| compound | case | method | remark | result |
|---|---|---|---|---|
| OH-terminated monoclinic HfO₂(1̄11) (2.3 terminal and 2.3 bridging OH nm⁻²) | reaction O-H* + HfCl4 → O-HfCl3* + HCl at a full inhibitor layer of (dimethylamino)trimethylsilane (bound by SiMe3(NMe2) + H* → SiC3H9* + C2H7N; 3.1 per nm²), surface cell area 1.31 nm² | optB88-vdW//r²SCAN+rVV10 | not checked against measurements; a higher saddle may lie on the way; an unconfirmed saddle | apparent barrier (transition state vs. separated reactants) 2.59 eV; activation energy from the adsorbed state 3.03 eV; ΔETS, inhibited minus uninhibited surface, each at its best site 4.76 eV |
| amorphous MoO₃ surface bearing 4.1 OH groups per square nanometer, a model of the native oxide on Mo metal | reaction O-H* + Ru(tmm)(CO)3 → O-Ru(CO)3(tmm·H)* (Ru(tmm)(CO)3 = tricarbonyl(trimethylenemethane)ruthenium) at a full inhibitor layer of aniline (bound by aniline + OH* → C6H6N* + H2O; 2.7 per nm²), less one molecule per cell,, surface cell area 1.46 nm² | optB88-vdW//r²SCAN+rVV10 | not checked against measurements; from a constrained structure, not a true saddle; one patch of a glass that a learned potential made | apparent barrier (transition state vs. separated reactants) -0.05 eV; activation energy from the adsorbed state 1.17 eV; ΔETS, inhibited minus uninhibited surface, each at its best site -0.05 eV |
| clean (111) surface of copper | reaction HfCp(OMe)3 → Hf(OMe)3* + C5H5* (HfCp(OMe)3 = (cyclopentadienyl)trimethoxohafnium) at a full inhibitor layer of aniline (bound by aniline → C6H6N* + ½ H2; 5.4 per nm²), less one molecule per cell,, surface cell area 1.48 nm² | rev-vdW-DF2//r²SCAN+rVV10 | not checked against measurements | E(adsorbed products) − E(separated reactants) 0.84 eV |
| bare TiN(100) | reaction ZrCp(NMe2)3 → Zr(NMe2)3* + C5H5* (ZrCp(NMe2)3 = (cyclopentadienyl)tris(dimethylamido)zirconium), 1.16 nm² cell | r²SCAN+rVV10 | this method missed its lab check on barriers; from a constrained structure, not a true saddle | apparent barrier (transition state vs. separated reactants) -1.26 eV |
| clean (0001) surface of ruthenium | reaction HfCl4 → HfCl3* + Cl* at a full inhibitor layer of acetone (bound by acetone → C3H5O* + ½ H2; 4.4 per nm²), 1.57 nm² slab cell, gas phase at 10 Pa | transition-state theory on optB88-vdW//r²SCAN+rVV10 | not checked against measurements; from a constrained structure, not a true saddle; the inhibitors move aside, over an unknown barrier; the product can fall back, so it assumes a further step that takes 1 s; the top may be a constrained point on the way into the layer; with estimated vibrations | lg(r_net / s⁻¹) per site, competing pathways excluded, T = 150 °C 0.8; lg(r_net / s⁻¹) per site, competing pathways excluded, T = 250 °C -1.9; lg(r_net / s⁻¹) per site, competing pathways excluded, T = 350 °C -3.7 |
| clean (110) surface of molybdenum | reaction WCl5 → WCl* + Cl* + Cl* + Cl* + Cl*, 1.12 nm² slab cell, gas phase at 10 Pa | transition-state theory on r²SCAN+rVV10 | this method missed its lab check on sticking probabilities; an upper limit; no saddle was found | lg(r_net / s⁻¹) per site, competing pathways excluded, T = 150 °C 4.1; lg(r_net / s⁻¹) per site, competing pathways excluded, T = 250 °C 4.1; lg(r_net / s⁻¹) per site, competing pathways excluded, T = 350 °C 4.0; lg(r_net / s⁻¹) per site, competing pathways excluded, T = 450 °C 4.0 |
| a-SiO₂ slab with 4.1 surface OH per nm² | reaction O-H* + Ru(tmm)(CO)3 → O-Ru(CO)3(tmm·H)* (Ru(tmm)(CO)3 = tricarbonyl(trimethylenemethane)ruthenium) at a full inhibitor layer of (dimethylamino)dimethyl(octyl)silane (bound by SiMe2(nOct)(NMe2) + H* → SiC10H23* + C2H7N; 2.8 per nm²), surface cell area 1.45 nm² | r²SCAN+rVV10 | not checked against measurements; from a constrained structure, not a true saddle; one patch of a glass that a learned potential made; the slab has a lower form | apparent barrier (transition state vs. separated reactants) 3.37 eV; activation energy from the adsorbed state 4.12 eV; ΔETS, inhibited minus uninhibited surface, each at its best site 3.20 eV |
| amorphous Si₃N₄ with surface densities of 4.3 NH₂ and 4.3 NH per nm² | reaction [C5H7O2]* + Ru(C6H6)(chd) → [C5H7O2]Ru(C6H6)* + chd (Ru(C6H6)(chd) = (benzene)(1,3-cyclohexadiene)ruthenium) at a full inhibitor layer of acetylacetone (enol) (bound by Hacac + NH2* → C5H7O2* + NH3; 3.4 per nm²), 1.16 nm² slab cell, gas phase at 10 Pa | transition-state theory on rev-vdW-DF2//r²SCAN+rVV10 | not checked against measurements; from a constrained structure, not a true saddle; its edge-sharing tetrahedra may be unusually reactive; one patch of a glass that a learned potential made; the products lie above the transition state; the slab has a lower form; with estimated vibrations | log10 of the fraction of impinging molecules that react at 250 °C -26.9 |
| W(110)-(2×1)-O (0.5 ML, threefold hollow sites) | reaction RuCp2 → Ru(C5H5)* + C5H5* (RuCp2 = bis(cyclopentadienyl)ruthenium), 1.13 nm² slab cell, gas phase at 10 Pa | transition-state theory on optB88-vdW//r²SCAN+rVV10 | r2SCAN+rVV10 missed its lab check on sticking probabilities; a lower path may exist; the product can fall back, so it assumes a further step that takes 1 s; the saddle may be that of another motion; with estimated vibrations | lg(r_net / s⁻¹) per site, competing pathways excluded, T = 150 °C -9.0; lg(r_net / s⁻¹) per site, competing pathways excluded, T = 250 °C -8.9; lg(r_net / s⁻¹) per site, competing pathways excluded, T = 350 °C -9.6; lg(r_net / s⁻¹) per site, competing pathways excluded, T = 450 °C -10.0 |
| wurtzite-structure (B4) CoO(0001) with 5.7 bridging OH per nm², standing in for the native oxide of cobalt | MoO2Cl2 adsorbed on a full inhibitor layer of butylphosphonic acid (bound by BuPO3H2 → PC4H10O3* + H*; 2.8 per nm²), less one molecule per cell,, surface cell area 1.40 nm² | transition-state theory on r²SCAN+rVV10 | not checked against measurements; with estimated vibrations | Arrhenius E_des for intact molecular desorption at 400 °C 2.12 eV; log10 of the frequency factor for molecular desorption in s⁻¹ at 400 °C 17.7; log10 of the molecular desorption rate constant in s⁻¹ at 250 °C -2.7; log10 of the molecular desorption rate constant in s⁻¹ at 400 °C 1.8; log10 of the molecular desorption rate constant in s⁻¹ at 550 °C 4.7 |
| Cl/Si(100)-(2×1) at one Cl per dimer atom | (cyclopentadienyl)tris(dimethylamido)hafnium adsorbed, 1.18 nm² slab cell, gas phase at 10 Pa | transition-state theory on rev-vdW-DF2//r²SCAN+rVV10 | not checked against measurements; an electron probably moves on adsorption | log10 of the equilibrium fractional coverage of the molecular (non-dissociated) precursor state at 250 °C, ignoring its reactions -10.4 |
| wurtzite ZnO(0001) surface hydroxylated with 5.6 OH/nm² at bridging sites | reaction MoCl5 → MoCl4* + Cl* at a full inhibitor layer of aniline (bound by aniline + OH* → C6H6N* + H2O; 4.9 per nm²), surface cell area 1.44 nm² | optB88-vdW//r²SCAN+rVV10 | not checked against measurements; a structure isn't fully relaxed; from a constrained structure, not a true saddle; the adsorbed precursor is ionized, so this holds only at about one per cell; the polar slab has an unscreened field | activation energy from the adsorbed state 7.13 eV |
| 4H-SiC(0001):H (one Si–H bond per topmost Si) | reaction Si-H* + Hf(OtBu)4 → Si-Hf(OtBu)3* + tBuOH (Hf(OtBu)4 = tetrakis(tert-butoxo)hafnium), surface cell area 1.56 nm² | HSE06-D3(BJ)//r²SCAN+rVV10 | not checked against measurements; on the hexagonally stacked one of this polytype's two terraces | overall energy change of reaction from isolated reactants to isolated products 0.54 eV |
| H-terminated Si₀.₅Ge₀.₅(100)-(2×1) (one H per dimer atom) | reaction Si-H* + Hf(NEtMe)4 → Si-Hf(NEtMe)3* + HNEtMe (Hf(NEtMe)4 = tetrakis(ethylmethylamido)hafnium), surface cell area 1.22 nm² | optB88-vdW//r²SCAN+rVV10 | r2SCAN+rVV10 missed its lab check on barriers; one random arrangement of the alloy | apparent barrier (transition state vs. separated reactants) -0.50 eV |
| disordered RuO2 layer on Ru(0001), with 3.8 OH per nm² (a model of ruthenium's native oxide), carrying the product of O-H* + MoOCl4 → O-MoOCl3* + HCl | H2 adsorbed, surface cell area 1.57 nm² | optB88-vdW//r²SCAN+rVV10 | not checked against measurements; its electronic state is in doubt; one patch of a glass that a learned potential made | molecular E_ads, negative for exothermic adsorption -0.11 eV |
| a-Al₂O₃ slab with 7.2 surface OH per nm² | Mo(CO)6 adsorbed on a full inhibitor layer of octylphosphonic acid (bound by OctPO3H2 → OctPO3H2*; 4.5 per nm²), surface cell area 1.11 nm² | transition-state theory on optB88-vdW//r²SCAN+rVV10 | not checked against measurements; one patch of a glass that a learned potential made; the reference layer relaxed to a lower form; the slab has a lower form; with estimated vibrations | Arrhenius E_des for intact molecular desorption at 250 °C 0.57 eV; log10 of the molecular desorption rate constant in s⁻¹ at 150 °C 9.6; log10 of the molecular desorption rate constant in s⁻¹ at 250 °C 10.9; log10 of the molecular desorption rate constant in s⁻¹ at 350 °C 11.8 |